First-principles data

Crystal & Space group & Case & Method & Result \\
\hline
Nb$_{4}$N$_{5}$ & I4/m, No. 87 & - & r2SCAN meta-GGA & surface energy of the lowest termination of the easiest face at the N-rich limit 1.32 J/m² \\
Hf$_{2}$CN & R$\bar{3}$m, No. 166 & - & r2SCAN meta-GGA & surface energy of the lowest termination of the easiest face at the N-rich limit 1.77 J/m²; work function of the lowest termination of the easiest face at the N-rich limit 2.68 eV \\
ZnHf$_{3}$N$_{2}$ & P6$_{3}$/mmc, No. 194 & - & r2SCAN meta-GGA & surface energy of the lowest termination of the easiest face at the N-rich limit 1.67 J/m²; work function of the lowest termination of the easiest face at the N-rich limit 3.29 eV \\
ordered Hf$_{0.5}$Zr$_{1.5}$N & P$\bar{3}$m1, No. 164 & rich: N & DFT (PBEsol) & surface energy of the lowest termination of the easiest face at the N-rich limit 1.80 J/m²; work function of the lowest termination of the easiest face at the N-rich limit 3.84 eV \\
Hf$_{4}$NbN$_{5}$ & I4/m, No. 87 & - & r2SCAN meta-GGA & surface energy of the lowest termination of the easiest face at the N-rich limit 1.61 J/m²; work function of the lowest termination of the easiest face at the N-rich limit 2.23 eV \\
Zr2ZnN & P63/mmc & rich: N & r2SCAN meta-GGA & surface energy of the lowest termination of the easiest face at the N-rich limit 1.65 J/m²; work function of the lowest termination of the easiest face at the N-rich limit 4.09 eV \\
MAX-phase Ti$_{2}$AlN & - & - & r2SCAN meta-GGA & surface energy of the lowest termination of the easiest face at the N-rich limit 1.87 J/m²; work function of the lowest termination of the easiest face at the N-rich limit 3.95 eV \\
MgZr$_{4}$N$_{5}$ & C2/m, No. 12 & rich: N & r2SCAN meta-GGA & surface energy of the lowest termination of the easiest face at the N-rich limit 1.48 J/m² \\